First-principles data

Sr2RhTaO6 (I4/m), Ti substitutional on Ta by r²SCAN with HSE06 band edges (remark: further charges may be stable) => zero-phonon line energy E_ZPL for capture of an electron by the defect with charge 0 2.58 eV, lattice relaxation energy for electron capture by the 0 charge state 0.46 eV, average phonon energy ⟨ħω⟩ for electron trapping at a defect of charge 0 77 meV, lower limit on the Huang–Rhys factor for electron capture by a center of charge 0 6.0, classical barrier height Eb for radiationless electron capture at defect charge 0 2.44 eV, peak emission energy Eem for electron capture at charge 0 (if radiative) 2.12 eV
Bi3InSn2Se8 (C2/m) by r²SCAN+rVV10 => convex hull distance ΔE_hull 8 meV/atom, cohesive energy 3.26 eV per atom, D_calc 6.76 g/cm^3, formation energy per atom including spin-orbit coupling -0.425 eV per atom; vs observed: density 6.954 g/cm³ (monoclinic, calculated from X-ray cell)